At the HSE06 level, AgInGeTe2S2 (C2) (remark: doubtful: it includes the strain energy of another functional's geometry) shows an enthalpy of mixing ΔH_mix from the I-4 end members AgInGeS4 and AgInGeTe4 of 18.43 meV/atom.